Relaxed structures from a DFT study of CH3C(O)2CHC(CH3)O adsorbed on Pt(111)

They can include metastable forms and reference structures, such as a clean host or a free molecule. Learned potentials proposed many of the starting structures, and made any amorphous part.

A slab (C5H7O3Pt76), relaxed in rev-vdW-DF2 with the first 38 atoms held:
91
Lattice="12.1874 0 0 -6.0937 10.5546 0 0 0 25" pbc="T T F"
Pt 0 0 6
Pt 4.811 0.555 6
Pt 9.622 1.111 6
Pt 2.245 1.667 6
Pt 7.056 2.222 6
Pt -0.321 2.777 6
Pt 4.49 3.333 6
Pt 9.301 3.889 6
Pt 1.924 4.444 6
Pt 6.735 5 6
Pt -0.641 5.555 6
Pt 4.169 6.111 6
Pt -3.207 6.666 6
Pt 1.604 7.222 6
Pt 6.414 7.777 6
Pt -0.962 8.333 6
Pt 3.849 8.888 6
Pt -3.528 9.444 6
Pt 1.283 9.999 6
Pt 3.207 0.37 8.283
Pt 8.018 0.926 8.283
Pt 0.641 1.481 8.283
Pt 5.452 2.037 8.283
Pt 10.263 2.592 8.283
Pt 2.886 3.148 8.283
Pt 7.697 3.703 8.283
Pt 0.321 4.259 8.283
Pt 5.132 4.814 8.283
Pt -2.245 5.37 8.283
Pt 2.566 5.925 8.283
Pt 7.377 6.481 8.283
Pt 0 7.036 8.283
Pt 4.811 7.592 8.283
Pt -2.566 8.147 8.283
Pt 2.245 8.703 8.283
Pt -5.132 9.258 8.283
Pt -0.321 9.814 8.283
Pt 4.49 10.369 8.283
Pt 1.607 0.171 10.533
Pt 6.42 0.734 10.533
Pt 3.852 1.84 10.533
Pt 6.096 3.51 10.533
Pt 5.782 6.276 10.524
Pt 3.21 7.393 10.529
Pt -4.162 7.942 10.526
Pt 0.638 8.514 10.528
Pt 5.454 9.055 10.53
Pt -1.924 9.613 10.535
Pt 2.89 10.174 10.524
Pt 11.241 1.299 10.554
Pt 8.678 2.418 10.573
Pt 1.279 2.963 10.604
Pt -1.269 4.074 10.568
Pt 3.504 4.611 10.571
Pt 8.361 5.159 10.58
Pt 0.96 5.73 10.562
Pt -1.584 6.828 10.568
Pt 4.824 0.534 12.835
Pt 9.614 1.045 12.804
Pt 2.294 1.601 12.829
Pt 7.049 2.193 12.823
Pt 4.52 3.303 12.832
Pt 6.719 4.995 12.833
Pt 4.195 6.111 12.817
Pt -3.213 6.691 12.824
Pt 1.627 7.249 12.798
Pt 6.426 7.752 12.831
Pt -0.95 8.341 12.837
Pt 3.864 8.866 12.834
Pt -3.514 9.418 12.836
Pt 1.286 9.99 12.835
Pt 6.112 10.49 12.819
Pt -0.285 2.698 12.856
Pt 9.283 3.881 12.892
Pt 1.955 4.423 12.907
Pt -0.633 5.572 12.913
O -0.52 2.784 14.839
O 9.588 3.877 14.872
O 1.791 4.761 15.008
C -0.587 5.254 14.967
C -1.276 3.848 15.319
H -1.216 6.031 15.428
C 0.789 5.334 15.509
H 1.032 7.199 16.453
C -1.364 3.65 16.841
C 1.031 6.135 16.753
H 10.271 2.72 17.029
H 2.007 5.894 17.189
H -0.358 3.558 17.273
H -1.904 4.487 17.305
H 0.224 6.007 17.485

A slab (C5H7O3Pt76), relaxed in rev-vdW-DF2 with the first 38 atoms held:
91
Lattice="12.1874 0 0 -6.0937 10.5546 0 0 0 25" pbc="T T F"
Pt 0 0 6
Pt 4.811 0.555 6
Pt 9.622 1.111 6
Pt 2.245 1.667 6
Pt 7.056 2.222 6
Pt -0.321 2.777 6
Pt 4.49 3.333 6
Pt 9.301 3.889 6
Pt 1.924 4.444 6
Pt 6.735 5 6
Pt -0.641 5.555 6
Pt 4.169 6.111 6
Pt -3.207 6.666 6
Pt 1.604 7.222 6
Pt 6.414 7.777 6
Pt -0.962 8.333 6
Pt 3.849 8.888 6
Pt -3.528 9.444 6
Pt 1.283 9.999 6
Pt 3.207 0.37 8.283
Pt 8.018 0.926 8.283
Pt 0.641 1.481 8.283
Pt 5.452 2.037 8.283
Pt 10.263 2.592 8.283
Pt 2.886 3.148 8.283
Pt 7.697 3.703 8.283
Pt 0.321 4.259 8.283
Pt 5.132 4.814 8.283
Pt -2.245 5.37 8.283
Pt 2.566 5.925 8.283
Pt 7.377 6.481 8.283
Pt 0 7.036 8.283
Pt 4.811 7.592 8.283
Pt -2.566 8.147 8.283
Pt 2.245 8.703 8.283
Pt -5.132 9.258 8.283
Pt -0.321 9.814 8.283
Pt 4.49 10.369 8.283
Pt 11.224 1.285 10.529
Pt 8.658 2.401 10.523
Pt -1.287 4.07 10.529
Pt 8.337 5.177 10.534
Pt 5.778 6.287 10.534
Pt -1.597 6.847 10.527
Pt 3.208 7.394 10.533
Pt -4.162 7.96 10.524
Pt 0.642 8.501 10.531
Pt 5.457 9.063 10.529
Pt 2.886 10.175 10.53
Pt 1.618 0.2 10.568
Pt 6.407 0.733 10.554
Pt 3.852 1.846 10.583
Pt 1.287 2.957 10.568
Pt 6.073 3.514 10.56
Pt 3.533 4.611 10.58
Pt 0.985 5.704 10.584
Pt -1.91 9.647 10.584
Pt 9.614 1.102 12.828
Pt 7.099 2.232 12.801
Pt -0.364 2.769 12.805
Pt 9.303 3.888 12.836
Pt 6.755 5.002 12.835
Pt -0.661 5.551 12.824
Pt 4.192 6.137 12.818
Pt -3.207 6.654 12.831
Pt 1.606 7.242 12.831
Pt 6.415 7.765 12.831
Pt -0.957 8.296 12.833
Pt 3.85 8.884 12.831
Pt -3.551 9.384 12.827
Pt 1.3 9.983 12.817
Pt 6.061 10.526 12.818
Pt 4.801 0.521 12.905
Pt 2.203 1.62 12.863
Pt 4.53 3.334 12.921
Pt 1.925 4.47 12.901
O 2.182 1.863 14.85
O 2.111 4.213 14.882
O 5.038 0.828 15.004
C 4.298 3.139 14.975
C 2.731 3.045 15.33
H 4.666 4.068 15.437
C 5.043 1.978 15.511
H 6.787 2.674 16.464
C 5.857 2.153 16.758
C 2.517 3.025 16.853
H 1.436 3.046 17.041
H 6.123 1.182 17.19
H 2.934 2.105 17.284
H 2.979 3.907 17.315
H 5.348 2.79 17.492

A slab (C5H7O3Pt76), relaxed in rev-vdW-DF2 with the first 38 atoms held:
91
Lattice="12.1874 0 0 -6.0937 10.5546 0 0 0 25" pbc="T T F"
Pt 0 0 6
Pt 4.811 0.555 6
Pt 9.622 1.111 6
Pt 2.245 1.667 6
Pt 7.056 2.222 6
Pt -0.321 2.777 6
Pt 4.49 3.333 6
Pt 9.301 3.889 6
Pt 1.924 4.444 6
Pt 6.735 5 6
Pt -0.641 5.555 6
Pt 4.169 6.111 6
Pt -3.207 6.666 6
Pt 1.604 7.222 6
Pt 6.414 7.777 6
Pt -0.962 8.333 6
Pt 3.849 8.888 6
Pt -3.528 9.444 6
Pt 1.283 9.999 6
Pt 3.207 0.37 8.283
Pt 8.018 0.926 8.283
Pt 0.641 1.481 8.283
Pt 5.452 2.037 8.283
Pt 10.263 2.592 8.283
Pt 2.886 3.148 8.283
Pt 7.697 3.703 8.283
Pt 0.321 4.259 8.283
Pt 5.132 4.814 8.283
Pt -2.245 5.37 8.283
Pt 2.566 5.925 8.283
Pt 7.377 6.481 8.283
Pt 0 7.036 8.283
Pt 4.811 7.592 8.283
Pt -2.566 8.147 8.283
Pt 2.245 8.703 8.283
Pt -5.132 9.258 8.283
Pt -0.321 9.814 8.283
Pt 4.49 10.369 8.283
Pt 11.226 1.288 10.539
Pt 8.663 2.403 10.524
Pt -1.279 4.069 10.529
Pt 3.529 4.626 10.538
Pt 8.341 5.183 10.527
Pt 0.957 5.737 10.526
Pt -1.603 6.855 10.531
Pt -4.164 7.96 10.524
Pt 0.643 8.518 10.532
Pt 5.457 9.068 10.536
Pt 2.886 10.176 10.53
Pt 1.614 0.193 10.576
Pt 6.403 0.74 10.571
Pt 3.848 1.856 10.554
Pt 1.292 2.932 10.568
Pt 6.085 3.517 10.555
Pt 5.76 6.291 10.569
Pt 3.219 7.384 10.575
Pt -1.908 9.656 10.586
Pt 9.628 1.109 12.836
Pt 7.11 2.228 12.807
Pt -0.36 2.789 12.832
Pt 4.5 3.353 12.839
Pt 9.311 3.893 12.833
Pt 1.876 4.467 12.786
Pt 6.785 5.001 12.821
Pt -0.654 5.556 12.836
Pt -3.198 6.661 12.836
Pt 1.584 7.231 12.826
Pt 6.427 7.788 12.831
Pt -0.958 8.309 12.831
Pt 3.849 8.898 12.833
Pt -3.537 9.4 12.818
Pt 1.308 9.985 12.829
Pt 6.068 10.541 12.833
Pt 4.822 0.55 12.894
Pt 2.193 1.668 12.902
Pt 4.184 6.113 12.909
O 4.732 0.908 14.855
O 2.483 1.611 14.891
C 4.27 3.288 14.923
O 3.904 5.658 15.019
C 3.793 1.86 15.328
H 5.315 3.445 15.254
C 3.482 4.495 15.308
H 1.685 3.51 15.986
H 1.639 5.323 15.998
C 2.254 4.431 16.169
C 3.81 1.632 16.85
H 3.571 0.577 17.035
H 4.812 1.847 17.244
H 2.573 4.436 17.227
H 3.069 2.258 17.36
